Calculated properties

HSE06 run on Zr4TeSe3 in Pmm2 (remark: doubtful: the cell and its end members may not have kept one structure) finished: alloy formation enthalpy from the Pnma parent compounds ZrTe and ZrSe = 39.18 meV atom⁻¹